Calculated properties

1. Se4Ti3 (P63/m, no. 176), (30-31) surface, slab: large: r2SCAN meta-GGA adsorption energy of H by r2SCAN -0.40 eV, adsorption energy of N by r2SCAN -0.89 eV, adsorption energy of H less that of N by r2SCAN 0.494 eV
2. In4Pd15Tm (P4/mmm, no. 123), (115) surface: r2SCAN meta-GGA adsorption energy of H by r2SCAN -0.87 eV, adsorption energy of O by r2SCAN 0.20 eV, adsorption energy of H less that of O by r2SCAN -1.07 eV